According to SevenNet-l3i5+D3(BJ) (machine-learned potential), a neutral zinc-on-cadmium antisite defect in ordered Cd0.25Zn0.75O [P3m1, No. 156] (32-atom cell, from the pure elements) has a defect formation energy of -1.07 eV.